According to rev-vdW-DF2, a two-dimensional (2D) nanosheet of BiSbTe3 (#12) (2L) has an IP of 5.0 eV.
At the PBE+D3(BJ) level, a two-dimensional (2D) nanosheet of CdI2-type HfSe2 (4L) shows an IP of 5.4 eV.
At the GGA-PBE level, the Cd2PI(11-20) surface (#156) (6.5 Å thick film) shows an IP of 5.3 eV.
According to GGA-PBEsol, the (110) surface of zinc-blende GaP (F-43m) (7.7 Å film) has an IP of 5.4 eV. Experiment gives the (110) surface of GaP (F-43m) an ionisation energy of 5.98 eV (single crystal, (110) face, 1x1 surface).